Within r2SCAN+SOC, intermetallic TiZr<sub>2</sub> in I4/mmm is found to have a density of electronic states g(E) within roughly 0.2 eV on either side of the Fermi level of 1.296 states/eV per atom and an average v<sub>F</sub> of 2.779 10⁵ m/s.

intermetallic BaLaCa<sub>2</sub>Pt in P4/mmm (keeping the BaSrCa<sub>2</sub>Pt lattice) was studied in PBEsol+SOC, where its density of electronic states g(E) within roughly 0.2 eV on either side of the Fermi level equals 0.857 states/eV per atom.

Within r2SCAN+D4, MgCuZnCdSe<sub>4</sub> in I-4 (2 GPa) is found to have a density of electronic states g(E) within roughly 0.2 eV on either side of the Fermi level of 0.643 states/eV per atom.

B31 nickel monosilicide was studied in r2SCAN+rVV10, where its density of electronic states g(E) within roughly 0.2 eV on either side of the Fermi level equals 0.254 states/eV per atom.

intermetallic Ti<sub>3</sub>Cu<sub>4</sub>Sn<sub>2</sub> in P-62m was studied in r2SCAN+SOC, where its density of electronic states g(E) within roughly 0.2 eV on either side of the Fermi level equals 0.535 states/eV per atom.

Within PBEsol, ZrGa in P4/mmm (on the lattice of ZrAl) is found to have a density of electronic states g(E) within roughly 0.2 eV on either side of the Fermi level of 0.662 states/eV per atom, an average v<sub>F</sub> of 5.494 10⁵ m/s, a ħω_p (directional average) of 5.799 eV, a ħω_p,ab of 6.241 eV, a free-carrier plasma energy in the c direction of 4.794 eV and a direction-averaged ρλ of 9.494 10⁻¹⁶ Ω m².

Within PBEsol, intermetallic Nb<sub>4</sub>Ni in Fmmm (4 GPa) is found to have a density of electronic states g(E) within roughly 0.2 eV on either side of the Fermi level of 0.952 states/eV per atom.

ordered CuIn<sub>0.5</sub>Ga<sub>0.5</sub> in P4/mmm (keeping the Ir<sub>2</sub>InGa lattice) was studied in HSE12s, where its density of electronic states g(E) within roughly 0.2 eV on either side of the Fermi level equals 0.248 states/eV per atom and its average v<sub>F</sub> equals 11.91 10⁵ m/s.

B2 ScZn was studied in r2SCAN, where its density of electronic states g(E) within roughly 0.2 eV on either side of the Fermi level equals 0.769 states/eV per atom, its ħω_p (directional average) equals 4.746 eV and its direction-averaged ρλ equals 10.64 10⁻¹⁶ Ω m².

platinum cobalt silicide (PtCoSi) in F-43m was studied in HSE06, where its density of electronic states g(E) within roughly 0.2 eV on either side of the Fermi level equals 0.302 states/eV per atom, its average v<sub>F</sub> equals 9.434 10⁵ m/s, its polycrystalline shear modulus in the Voigt-Reuss-Hill approximation equals 87.52 GPa, its Young's modulus (Voigt–Reuss–Hill average) equals 232.3 GPa, its c<sub>11</sub> equals 403.3 GPa and its c<sub>12</sub> equals 134.7 GPa.

titanium niobium arsenide (TiNbAs) in P4/nmm was studied in PBEsol, where its density of electronic states g(E) within roughly 0.2 eV on either side of the Fermi level equals 0.665 states/eV per atom, its ħω_p (directional average) equals 3.876 eV, its ħω_p,ab equals 4.379 eV, its free-carrier plasma energy in the c direction equals 2.594 eV, its direction-averaged ρλ equals 15.02 10⁻¹⁶ Ω m² and its ρλ figure of merit for basal-plane transport equals 12.62 10⁻¹⁶ Ω m².

Within WC, GaBNSb in P3m1 is found to have a density of electronic states g(E) within roughly 0.2 eV on either side of the Fermi level of 0.135 states/eV per atom.